We ran HSE06 on cubic MnTiF₆ (Fm3̄m, cubic) (+2% uniaxial strain along [111]) and found that its net spin moment is 0.62 μB/atom. We ran optPBE-vdW on Ir2SnGeSe8 (P-1) and found that its E_f is -0.27 eV atom⁻¹. When tetragonal Bi₂O₂Te (I4/mmm, tetragonal) is calculated with HSE06, the computed band gap is 0.28 eV. When cubic Sr₄Zr₃PbO₁₂ (Im3̄m, cubic) is calculated with BEEF-vdW, the CBM effective mass is 0.37 mₑ. We ran MACE-MPA-0 (machine-learned potential) on monoclinic In₂B₅N₄As₃ (Cm, monoclinic) and found that its volume per atom is 14.1 A^3/atom. We ran revTPSS on D019 YMg₃ and found that its E_f is -0.09 eV atom⁻¹. We ran LDA on orthorhombic Sc₂ZnAl (Pmma, orthorhombic) and found that its mean density of states in a window of roughly ±0.2 eV centred on E_F is 0.714 states/eV per atom. When tetragonal AgZnVO₄ (I4̄, tetragonal) is calculated with HISS (remark: without LO-TO splitting), the ω_max(Γ) is 926 cm^-1.